{"compound": "MgRu5", "space_group": "P63/mcm, No. 193", "method": "r2SCAN", "remark": "the magnetic order is undecided", "largest atom-resolved magnetic moment [μB]": 0.55, "magnetization [T]": 0.00, "magnitude of the spin polarization at the Fermi level [%]": 0.00, "magnetic energy difference ΔE = E_other − EFM (lowest-energy other order) [meV per magnetic atom]": -2}
{"compound": "ScTiCo2", "space_group": "Fm-3m, No. 225", "method": "r2SCAN", "mass per unit volume [g/cm3]": 6.10, "energy relative to competing phases [meV/atom]": 33, "cohesive energy Ec [eV per atom]": 4.88, "electronic density of states at the Fermi level N(EF) [per eV per atom]": 0.36}